formula, symmetry, system, functional, remark, calculated electronic band gap [eV], measured
chalcopyrite BeN₂Si, -, start: r²SCAN, GW (G₀W₀@r²SCAN), -, 5.72, -
AlCuTe₂, I-42d, -, HSE06, -, 2.20, "band gap 2.06 eV (chalcopyrite, 300 K)"
Ba₂BiO₆Pa, R-3, -, r²SCAN, -, 2.79, -
Ba₂O₆Ra, I4/mmm, -, HSE06, -, 3.86, -
Ca₂I₆Pb, P-31m, -, HSE06, -, 4.04, -
CsNaBiF7, R3m, -, HSEsol, -, 4.58, -
In₇Pd₂Pr, I4/mmm, -, r²SCAN, 4f levels left out, 0.00, -
Br₃CsPb, Pmmn, -, HSEsol, -, 4.18, -
C₂CuRb, P4₂/mmc, -, r²SCAN, -, 2.01, -
F₆InNaTl₂, Fm-3m, -, HSE06, -, 5.49, -
Br₃InMg, Pm-3m, -, r²SCAN+rVV10, -, 3.55, -
HgHf(BO3)2, R-3, -, DD-r²SCANH with spin-orbit coupling, -, 5.15, -
Pb2SnF6, Imm2, -, HSE06, -, 4.58, -
CdSnSeBr2, Cmcm, -, r²SCAN+rVV10, -, 2.39, -
BeC2O4, I4/mcm, -, HSE06, -, 5.66, -
Ba3Tm4O9, R32, -, r²SCAN, 4f levels left out, 3.89, -
BCu₅Se₄, I-42m, -, r²SCAN, -, 0.20, -
BaPb(CO3)2, R3m, -, HSE06, -, 4.77, -
CoMnVO4, Imma, -, r²SCAN+U, -, 0.72, -
Hg₂Y, P6/mmm, -, PBE, -, 0.00, -
MnCoB2, Pmc21, -, r²SCAN, -, 0.00, -
BaMnCoSi2, P4/nmm, -, r²SCAN, -, 0.00, -
ordered GeTe₀.₅Se₀.₅, Pmc2₁, -, HSE06, -, 1.12, -
RbSrAs, P4/nmm, -, r²SCAN, -, 1.30, -